DFT results

Task: estimate the DFT (PBEsol) result for MoTiTaP3 [#156] (remark: doubtful).
Answer: electron-phonon resistivity at 300 K 64.1 μΩ-cm